Computed values

crystal & symmetry & system & functional & remark & result \\
\hline
lanthanum interstitial in amorphous La$_2$Si$_2$O$_7$ & - & q = +3, cell-to-cell mean & r2SCAN+rVV10 on r2SCAN geometries & not checked against measurements; a learned potential made the glass & effective migration barrier over 10 Å, measured from the lowest site 4.31 eV \\
(101) surface of α-cristobalite SiO$_2$ with 4.9 Q³ silanols/nm² & - & loss peak (mostly the O-H stretch of hydrogen-bonded OH bonded to Si) in the infrared difference spectrum (after less before, reacting groups only, field normal to the surface, 20 cm-1 line width) of the step Hf-O-H* + Zr(NMe2)4 → Hf-O-Zr(NMe2)3* + HNMe2 (earlier: HfCl4 binds at O-H and loses Cl as HCl, then H2O replaces the grafted group's Cl with OH, releasing HCl (three times)), computational cell 1.6 nm² in area & r2SCAN+rVV10 & not checked against measurements; the product may have lower forms & per-cell reduction in infrared intensity I$_{IR}$, from peak height as a single-line equivalent 250 km/mol \\
orthorhombic MgZnO$_2$ (Pmc2₁) doped with H at 1.56% of the O sites, i.e. 6.6×10²⁰ H per cm³ & - & ordered alloy, periodic array of neutral dopants, site beside 2 Mg and 2 Zn, at the undoped r2SCAN lattice, site symmetry m, no spin-orbit coupling & LAK on r2SCAN geometries & not checked against measurements; another form is close in energy, and other methods may prefer it; the Fermi level is uncertain & E$_F$ − E$_{CBM}$ 0.622 eV \\
reaction AlH2(iPr-amd)* → AlH(iPr-amd)* + H* on Al-terminated Ni2Al3(10-11) & - & iPr-amd: N,N'-diisopropylacetamidinate & harmonic transition-state theory on rev-vdW-DF2 & this method missed its lab check on barriers & log10(k$_1$/s⁻¹), forward step, T = 200 °C 10.0; log10(k$_1$/s⁻¹), forward step, T = 300 °C 10.9; log10(k$_1$/s⁻¹), forward step, T = 400 °C 11.6; lg(k$_{rev}$/s⁻¹) at 300 °C, site-normalised, unit coverages 6.0; reactive sticking coefficient at 300 °C (log10) 0.0 \\
amorphous phase of In-Ga-Zn-O with 1:4:1 cation stoichiometry & - & Ga atom (bonded to 4 O at 1.81 to 1.87 Å) (the lower in coupling of 2 such), undefected host, quenched structure no. 5 & r2SCAN with semicore states & such values missed their lab check; a learned potential made the glass & ⁷¹Ga quadrupolar coupling constant C_Q -21.9 MHz \\
the reaction CH4* → CH3* + H* on Al-terminated NiAl(100) & - & - & optB88-vdW//rev-vdW-DF2 & the same calculation in rev-vdW-DF2 missed its lab check & energy barrier for the surface reaction from the adsorbed initial state 0.96 eV; transition-state energy referenced to the vapour-phase reactant 0.82 eV \\
hexagonal Ta$_2$AlC & P6$_3$/mmc, no. 194 & Cl at a vacancy trap on the C sublattice, 6 Ta and 6 C around the Cl atom, energy to form the vacancy counted, Cl$_2$ gas as the Cl source, removed C placed in a pure C reservoir & r2SCAN+rVV10 on rescaled r2SCAN geometries & not checked against measurements; a site further from the vacancy may bind it more & E$_{sol}$ (no ZPE) 5.27 eV; E$_{sol}$ incl. r2SCAN ZPE 5.32 eV \\
Ru(0001) with no preadsorbed species & - & gain peak (mostly the C-H stretch of CH3 bonded to N; the 2nd highest in wavenumber of 3 such) in the infrared difference spectrum (after less before, reacting groups only, field normal to the surface, 20 cm-1 line width) of the step SiMe3* → SiMe2* + Me* (earlier: SiMe3(NMe2) dissociates at its bond to NMe2), computational cell 1.0 nm² in area & r2SCAN+rVV10 & such values missed their lab check in r2SCAN+rVV10; the product may have lower forms & band position (harmonic approximation) 2949 1/cm \\
AlN(10-10), with one OH on each top Al and one H on each top N & - & band of the symmetric C-H stretch of CH3 bonded to N (5 modes per cell) at the reacting site after the step O-H* + Hf(NMe2)4 → O-Hf(NMe2)3* + HNMe2, 0.9 nm² cell & rev-vdW-DF2 & the product may have lower forms & ω$_{harm}$ (intensity-weighted mean) 2825 1/cm \\
first transition state in the aqueous oxidation of the Si-Si bond of Si(OH)3-Si(SiH3)2GeH3 (a cluster model of SiGe) by H2O2 & - & 3 further explicit waters, etchant at 1 mol/L, multistep oxidation; at this point: Si-O forms and H transfer & B3LYP-D4/C-PCM & - & length of the Si–Si bond to the leaving group 2.364 angstrom; abs(ν$_{imag}$) 457 1/cm; incipient Si–O bond length 2.016 angstrom; angle between the forming bond and the leaving-group bond 84 deg \\
p(2×2)-O/Pt(111) (0.25 ML, fcc hollow) & - & surface Pt atom (bonded to 9 Pt, and to O of the adsorbate; 1.1 Å below the adsorbate-free surface's top heavy atom) beside reacted acetic acid (split into C2H3O (on O and Pt) and OH (on Pt)), 0.94 nm⁻² coverage & r2SCAN ΔSCF on r2SCAN+rVV10 geometries & other products may be lower & Pt 4f7/2 binding energy (referenced to the Fermi level, calibrated to one measured line) 71.59 eV; ΔE$_B$(Pt 4f7/2) relative to the substrate line 0.53 eV; Pt 4f7/2 BE shift from the substrate line (initial-state part only) 0.40 eV; final-state contribution to the Pt 4f7/2 core-level shift relative to the substrate peak 0.13 eV \\
amorphous phase of In-Ga-Zn-O with 1:3:6 cation stoichiometry & - & O atom (neighbours Ga at 1.85 Å (which has 5 O), Zn at 1.93 Å (4 O), Ga at 1.96 Å (5 O)), pristine, quenched model 5, 1 eV broadening, energies calibrated against the measured ZnO peak & r2SCAN with a full core hole & such values missed their lab check; a learned potential made the glass & E$_{onset}$ (O K-edge, σ = 0.25 Mb) 531.97 eV; normalized first moment of the O K-edge XAS spectrum over 528–548 eV 539.07 eV; O K-edge XAS peak position (1st of 4 peaks) 533.5 eV; energy position of oxygen K-edge XANES peak 2 of 4 535.0 eV; O K-edge XAS peak energy E$_{peak}$ (3rd of 4) 542.1 eV; O K-edge XANES peak energy (peak 4 of 4) 547.3 eV \\
amorphous phase of In-Ga-Zn-O with 3:2:1 cation stoichiometry & - & In atom (neighbours O at 2.04, 2.10, 2.21, 2.21 and 2.27 Å; nearest metal Ga at 3.01 Å), undefected host, quenched structure no. 7 & HSE06 ΔSCF on r2SCAN geometries & not checked against measurements; a learned potential made the glass & In 3d binding energy relative to the average for indium in the defect-free film 0.49 eV \\
bare TiO$_2$ anatase (101) surface & - & N atom (bonded to N and C) of intact adsorbed benzotriazole, 0.86 nm⁻² coverage & r2SCAN on r2SCAN+rVV10 geometries & - & N Bader charge (ground state) -0.57 e; final-state Bader charge of N, including the core-hole charge -0.71 e; extra electrons in the adsorbate's Bader volumes with the core hole relative to the ground state (overestimate of charge transfer) 0.12 \\
beta-Si$_3$N$_4$ & - & complex formed by Hf incorporated on the Si sublattice and a vacant N site, lowest-energy structure taken separately for each charge & hybrid DFT (HSE06) & the supercell may bias an open shell's anisotropy; not checked against measurements & dE_f/dε for biaxial strain in the (001) plane, tension positive, q = 0 -164 meV/%; rate of change of the formation energy with uniaxial-stress tensile strain along [100], q = 0, lowest value over orientations -61 meV/%; strain derivative of the defect formation energy for uniaxial stress along [100] (tensile strain positive), charge state 0, maximum over defect orientations -30 meV/% \\
Si & - & complex formed by a substitutional Au dopant and an interstitial O atom, lowest-energy structure taken separately for each charge & hybrid DFT (HSE06) & - & (0/-) level relative to the valence band maximum 0.72 eV; pressure coefficient of ε(0/-1) − E$_V$ -3 meV/GPa; d(E$_C$ − E$_T$)/dp, 0/-1 level -15 meV/GPa \\
baddeleyite-type HfO$_2$ & - & Se incorporated on the O sublattice, q = +3, S = 1/2, 3-fold coordinated O site with a mean Hf–O distance of 2.08 Å, approximate C1 symmetry & DD-PBE0 on HSE06 geometries & this charge is never the stable one & sum of Hf atomic spin populations 0.05 electrons; sum of O atomic spin populations 0.48 electrons; sum of Se atomic spin populations 0.47 electrons \\
4H-SiC & - & Ru incorporated on the Si sublattice, 4H polytype, silicon h site, +1 charge state with 1 unpaired spin & DFT (r2SCAN) & rough, as its electronic state depends on the k-points & ruthenium–carbon distance for the 3 closest carbon neighbors 1.97 angstrom; distance between Ru and its 4th closest C neighbour 1.98 angstrom \\
solid C7H21B3ClN5 (SMILES CN(C)B1N(C)B(Cl)N(C)B(N(C)C)N1C) & - & molecular solid crystallizing in P21/c, primitive cell containing 4 formula units & rev-vdW-DF2 & - & average B-Cl bond distance 1.812 angstrom; average B-N bond distance 1.446 angstrom; intermolecular d$_{min}$(B···H) 2.76 angstrom; intermolecular d$_{min}$(C···B) 3.46 angstrom; intermolecular d$_{min}$(C···H) 2.77 angstrom \\
H-free amorphous silicon oxycarbide with 9 at.% C (Si$_{42}$C$_{10}$O$_{64}$ model) & - & reaction Si-C + HCl → Si-Cl + H-C of one molecule with one Si-C bond, reaction at the bond whose TS lies lowest of those examined & r2SCAN on r2SCAN+rVV10 geometries & barely checked against measurements; the glass is a bond-switching model; probably about 0.2 eV too low, to judge by coupled cluster on molecules & transition-state energy above the molecule's lowest state beside the bond 1.47 eV \\
wurtzite AlN with 25% Y on the cation sublattice, the Y atoms occupying only every other basal plane & - & zero stress, Al$_{36}$Y$_{12}$N$_{48}$ supercell, homogeneous polarization switching via the layered hexagonal phase & r2SCAN+rVV10 & not checked against measurements & polarization reversal barrier 202.2 meV per formula unit; total energy change on polarization reversal with the dopant configuration frozen -0.1 meV per formula unit \\
AlH(CH3)2 adsorbed on Al-terminated RuAl(100) precovered with 1.9 chd per nm² & - & 1.61 nm² cell, chd: 1,3-cyclohexadiene & optB88-vdW//rev-vdW-DF2 & the same calculation in rev-vdW-DF2 missed its lab check on clean surfaces; the clean surface's cell may differ in width & change in adsorbate binding energy from the clean surface (positive = weakened, negative = strengthened) -0.10 eV \\
3-atom Pd cluster on clean TiSi$_2$(001) in the C54 structure & - & putative ground state, reactive adsorption included & r2SCAN+rVV10 & this method missed its lab check; may include a change of the surface itself; it reacts with the surface, and a lower structure may well be missing; the thin slab distorts; the surface is metastable, as it has a lower form & E$_b$/n relative to isolated adatoms (positive = attractive) -0.29 eV; average energy per atom needed to remove all atoms of the cluster from the surface to vacuum as free atoms 5.29 eV \\
5-fold site on the GaF$_3$(01-12) surface & - & reaction GaH2* + F* → Ga vacancy + GaH2F(g) at a top Ga atom (originally bonded to 5 F), periodic surface cell, 2.01 nm² in area & r2SCAN+rVV10 & not checked against measurements; a state may be metastable & energy to desorb the etch product 3.02 eV \\
layered hexagonal (held flat) GaN with Sr on 12.5% of the cation sites and Zr on 12.5% of the cation sites & - & stress-free, one quasi-random Ga36Sr6Zr6N48 cell & HSE06 on r2SCAN+rVV10 geometries & not checked against measurements & relative energy (wurtzite phase = 0) 330.2 meV per formula unit \\
Sc solute at the Σ5 (210)[001] STGB in bcc Mo & - & solute in place of Mo, solute density per area 1.13 nm⁻² & r2SCAN + Landauer transport & this method missed its lab check on pure metals' clean boundaries; may not be converged & added area-specific resistance vs. the undoped boundary 0.014 fΩ m²; RA product 0.960 fΩ m²; mean electron reflection probability 53.8 %; area-normalized Landauer conductance 0.5601 ×10¹⁵ S/m² \\
interstitial O near the interface of amorphous HfO2 on amorphous InGa3Zn2O8 & - & 4.1 Å into the amorphous HfO2 from interface 2, bonded to 2 Hf + 1 O at charge 0, bonded to 5 Hf at charge -2 & DFT (r2SCAN) & one site in one model; a metastable level in HSE06; not converged with the cell's size; its depth differs with its charge; the same calculation in HSE06 missed its lab check & (-1/-2) charge transition level above the VBM of amorphous InGa$_3$Zn$_2$O$_8$ 0.61 eV \\
V_Ge near the GeO$_2$/Ge(001) interface & - & in Ge, 2.1 Å from interface 1, site coordinated by 4 Ge, E$_F$ at the Ge VBM, chemical potential referenced to Ge & HISS & one site in one model; not converged with the cell's size; not checked against measurements & ΔE$_f$, charge state -3 5.07 eV \\
aqueous cleavage of the Si-C bond of Si(OH)2F-CH2SiH3 (a cluster model of SiC or SiCO) by HF with H3O⁺ & - & explicit solvation by 3 extra waters, 1 molar etchant in preassociated form, associative channel, distinct from the lowest channel identified & ωB97M-V/C-PCM//B3LYP-D4 & this method missed its lab check & Gibbs free energy barrier at 25 °C (largest rise from the reactants or any preceding minimum) 158.8 kJ/mol \\
solid V(C11H21Si2)2 (C11H21Si2 has SMILES C[Si](C)(C)c1cc[c-]([Si](C)(C)C)c1) & - & molecular crystal, space group C2/c, 2 formula units per primitive cell & r2SCAN-D4//rev-vdW-DF2 & the same calculation in rev-vdW-DF2 missed its lab check on differences between like compounds & static sublimation energy without vibrational contributions 116.2 kJ/mol; ΔH$_{sub}$(298 K) 112.3 kJ/mol; D4 dispersion contribution to the static sublimation energy 91.9 kJ/mol \\
regular Hf atom (as a self-trapping site) near the interface of La-doped HfO2/SiO2 on Si(001) & - & amorphous HfO$_2$ side of the first SiO$_2$/HfO$_2$ boundary, interface 2, depth 3.9 Å, site coordinated to 5 O & DFT (r2SCAN) & one site in one model; shallow levels aren't counted & charge state of lowest formation energy over the whole Si band gap 0.00 e \\
Rh & Fm-3m & cleavage through a sheet of Se on Rh sites in the (111) plane, 4.0 Se per nm² or 1 per 4 primitive cells of the plane, neutral cell, cut between atomic planes 2.19 Å apart & PBEsol on rescaled r2SCAN geometries & the same calculation in r2SCAN missed its lab check; may be of another magnetic state & E$_{seg}$ per Se atom (bulk → relaxed cleavage surface, negative values weaken cohesion) -1.90 eV; relative change in relaxed W$_{sep}$ vs. the pure crystal -25.0 % \\